First-principles data

Calculations on Nb₅Te₂ (space group I4/mmm) (biaxial ε∥ = +2%, (001) plane) with MS0 yield a density of states N(E) averaged over approximately EF ± 0.2 eV of 0.849 states/eV per atom.

Calculations on Mg4PdHg2 (space group R-3m) with MS2 yield a density of states N(E) averaged over approximately EF ± 0.2 eV of 0.304 states/eV per atom.

Calculations on TaWCSi (space group R3m) with PBEsol yield a density of states N(E) averaged over approximately EF ± 0.2 eV of 0.711 states/eV per atom and an average Fermi velocity of 4.321 10⁵ m/s.

With LDA, we obtain for ZrHg2Sb (space group I-4m2) (-2.4% biaxial strain in the (001) plane) a density of states N(E) averaged over approximately EF ± 0.2 eV of 0.426 states/eV per atom, an average Fermi velocity of 4.946 10⁵ m/s, an E_strain of 14.16 meV atom⁻¹ and a direction-averaged in-plane stress σip (positive for tension) of -4.926 GPa.

With rMS-RPBEl, we obtain for La₃Ni₄Ga₂ (space group C2/m) ((100) plane strained biaxially by +1.6%, remaining dimensions unchanged) (remark: doubtful: the average over energy may be far from the value at the Fermi level itself, and can even change the other way) a density of states N(E) averaged over approximately EF ± 0.2 eV of 0.787 states/eV per atom.

Calculations on V₄CrCo₃ (space group P4/mmm) with r2SCAN yield a density of states N(E) averaged over approximately EF ± 0.2 eV of 0.633 states/eV per atom, a spin polarization around the Fermi energy of 65.81 % and a largest local spin magnetic moment μ_spin of 1.472 μB.

With MS-PBEl, we obtain for MnAu₄Mg₃ (space group I4/mmm) a density of states N(E) averaged over approximately EF ± 0.2 eV of 0.306 states/eV per atom, a spin polarization around the Fermi energy of -7.36 % and a largest local spin magnetic moment μ_spin of 4.104 μB.

With PBEsol, we obtain for PuRhAl (space group P-62m) (remark: not the ground state) a density of states N(E) averaged over approximately EF ± 0.2 eV of 2.583 states/eV per atom, a spin polarization around the Fermi energy of 69.34 % and a largest local spin magnetic moment μ_spin of 4.673 μB.

Calculations on Co₄NiCu₃ (space group R-3m) (under an applied pressure of 7.5 GPa) with r2SCAN yield a density of states N(E) averaged over approximately EF ± 0.2 eV of 0.781 states/eV per atom, a spin polarization around the Fermi energy of -64.00 % and a largest local spin magnetic moment μ_spin of 1.844 μB.

Calculations on Y₂FeO₄ (space group I4/mmm) with BEEF-vdW yield a density of states N(E) averaged over approximately EF ± 0.2 eV of 0.316 states/eV per atom, a spin polarization around the Fermi energy of -56.91 % and a largest local spin magnetic moment μ_spin of 2.442 μB.

Calculations on Zr2TaS6 (space group C2/m) with rVV10 yield a density of states N(E) averaged over approximately EF ± 0.2 eV of 0.361 states/eV per atom.

Calculations on WSnPtS₆ (space group P3m1) (fixed VSnPtS₆ cell) with HSE06 yield a density of states N(E) averaged over approximately EF ± 0.2 eV of 0.118 states/eV per atom.

Calculations on LaInH₆ (space group R-3m) (fixed LaRhH₆ cell) with HSE06 yield a density of states N(E) averaged over approximately EF ± 0.2 eV of 0.048 states/eV per atom.

Calculations on VN₄ (space group P-1) with LDA (remark: not the ground state) yield a density of states N(E) averaged over approximately EF ± 0.2 eV of 0.434 states/eV per atom, a spin polarization around the Fermi energy of 15.95 % and a largest local spin magnetic moment μ_spin of 1.409 μB.

Calculations on TaNbC₂ (space group P-6m2) (under an applied pressure of 20 GPa) with SCAN yield a density of states N(E) averaged over approximately EF ± 0.2 eV of 0.339 states/eV per atom and an average Fermi velocity of 4.985 10⁵ m/s.

With PBEsol, we obtain for YbRuIn₂ (space group Cmcm) a density of states N(E) averaged over approximately EF ± 0.2 eV of 1.929 states/eV per atom.

Calculations on AgCuZn4 (space group C2/m) (-1.5% biaxial strain in the (100) plane) with r2SCAN yield a density of states N(E) averaged over approximately EF ± 0.2 eV of 0.203 states/eV per atom, an E_strain of 2.535 meV atom⁻¹ and a direction-averaged in-plane stress σip (positive for tension) of -1.614 GPa.

With TPSS, we obtain for PtPdSi (space group Amm2) (under uniaxial strain of -1.5% in the [100] direction) a density of states N(E) averaged over approximately EF ± 0.2 eV of 0.207 states/eV per atom.

Calculations on HfPd₂NiGe₂ (space group P-4m2) (fixed TiPd₂NiGe₂ cell) with r2SCAN yield a density of states N(E) averaged over approximately EF ± 0.2 eV of 0.606 states/eV per atom.

With r2SCAN+SOC, we obtain for UNiBi₂ (space group P4/nmm) (remark: not the ground state) a density of states N(E) averaged over approximately EF ± 0.2 eV of 0.833 states/eV per atom, a largest local spin magnetic moment μ_spin of 2.265 μB and a magnitude of the largest atomic orbital magnetic moment of 1.295 μB.

With r2SCAN, we obtain for Ta₅Cr₄ (space group I4/mmm) ((110) plane strained biaxially by -3%, remaining dimensions unchanged) a density of states N(E) averaged over approximately EF ± 0.2 eV of 0.743 states/eV per atom and a direction-averaged in-plane stress σip (positive for tension) of -17.54 GPa.

With LDA+SOC, we obtain for Co3Pt4Cu (space group P4/mmm) a density of states N(E) averaged over approximately EF ± 0.2 eV of 1.104 states/eV per atom, a largest local spin magnetic moment μ_spin of 1.763 μB and a magnitude of the largest atomic orbital magnetic moment of 0.092 μB.

Calculations on cobalt monogermanide (CoGe) (space group P6₃/mmc) (P63/mmc symmetry prior to optimization) with LDA yield a density of states N(E) averaged over approximately EF ± 0.2 eV of 0.566 states/eV per atom and an average Fermi velocity of 4.861 10⁵ m/s.

With LDA+U, we obtain for zirconium monophosphide (ZrP) (space group P6₃/mmc) a density of states N(E) averaged over approximately EF ± 0.2 eV of 0.569 states/eV per atom and an average Fermi velocity of 4.380 10⁵ m/s.